{"compound": "InGaZnO4 in the amorphous state", "system": "Zn atom (bonded to 4 O at 1.89 to 2.12 Å), pristine, quenched model 4", "method": "LAK on r²SCAN geometries", "remark": "such values missed their lab check; a learned potential made the glass", "⁶⁷Zn NQCC (C_Q) [MHz]": -30.6}